First-principles data

NEVPT2 gives Ba₅SrMg₂Si₄O₁₆ in P2/c a d–d excitation energy to the ³T_2(F) state of nickel(II) of 0.80 eV, a Ni²⁺ ³A_2 → ³T_1(F) transition energy of 1.42 eV and a Ni²⁺ ³A_2 → ³T_1(P) transition energy of 3.10 eV.